Computed values

With HSE06, we obtain for an O vacancy near the interface of Hf0.5Zr0.5O2 on SiO2 on Si(001) (0.1 Å into a-Hf0.5Zr0.5O2 from interface 2 (first SiO2-Hf0.5Zr0.5O2 interface)) (remark: one site in one model; one charge is only metastable; the glass itself may hold the carrier; this method missed its lab check) an ε(0/-1) − E_VBM, Si of 1.29 eV. Calculations on interstitial H near the HfO2/Si(001) interface (0.5 Å into the Si from interface 2, the lower (001) face of Si against HfO2, bonded to 1 O at charge +1, bonded to 2 Hf at charge -1) with HISS (remark: one site in one model; one charge is only metastable; its depth differs with its charge; the same calculation in HSE06 missed its lab check) yield an ε(+1/0) − E_VBM, Si of 2.66 eV and an ε(0/-1) − E_VBM, Si of -0.53 eV. With HISS, we obtain for interstitial H near the interface of SiO2 on Si(001) (model 2) (1.3 Å into the Si from interface 1, bonded to 2 Si at charge +1, bonded to 1 Si at charge -1) (remark: one site in one model; the same calculation in HSE06 missed its lab check) an ε(+1/0) − E_VBM, Si of 0.68 eV and an ε(0/-1) − E_VBM, Si of 1.23 eV. With TASK, we obtain for V_O defect in the interface region of Si4O5N2 on Si(001) (at a depth of 4.8 Å in amorphous Si4O5N2 from interface 2, 2-fold coordinated by Si) (remark: one site in one model; one charge is only metastable; the carrier is trapped on other atoms nearby; its rebonding leaves an atom further out short of a bond; the same calculation in HSE06 missed its lab check) an ε(+1/0) − E_VBM, Si of -1.01 eV. With r2SCAN, we obtain for interstitial O near the interfaces of HfO2 on an interfacial SiO2 layer on Si(110) (4.1 Å into the amorphous HfO2 from interface 3, the second interface of SiO2 with HfO2, bonded to 2 Hf + 1 O at charge 0, bonded to 3 Hf at charge -2) (remark: one site in one model; one charge is only metastable; the defect moves or rebonds away from this site; its depth differs with its charge; the same calculation in HSE06 missed its lab check) an ε(0/-2) − E_VBM, Si of -1.77 eV. With HISS, we obtain for N_Si near the Si2N2O/Si(001) interface (d_int = 3.9 Å (in Si, from interface #1)) (remark: one site in one model; one charge is only metastable; the same calculation in HSE06 missed its lab check) an ε(+1/0) − E_VBM, Si of -0.32 eV. Calculations on interstitial H near the interface of Al2O3 on Si(001) (0.1 Å into the Si from interface 1, the upper (001) face of Si against Al2O3, bonded to 1 O at charge +1, bonded to 1 Si at charge -1) with HSE06 (remark: one site in one model; this method missed its lab check) yield an ε(+1/0) − E_VBM, Si of 0.61 eV, an EC − Et (+1/0, Si) of 0.51 eV, a (+1/0) charge transition level above the a-Al2O3 VBM of 2.80 eV, a CTL (+1/0) depth below the a-Al2O3 CBM of 2.64 eV, an ε(0/-1) − E_VBM, Si of 0.64 eV and an EC − Et (0/-1, Si) of 0.49 eV. With HISS, we obtain for an O vacancy near the interface of Al2O3 on SiO2 on Si(001) (Si(001)/a-SiO2, lower interface (#4), 2.6 Å into the SiO2, bonded to 2 Si) (remark: one site in one model; one charge is only metastable; the defect moves or rebonds away from this site; the same calculation in HSE06 missed its lab check) an ε(+1/0) − E_VBM, Si of -0.36 eV.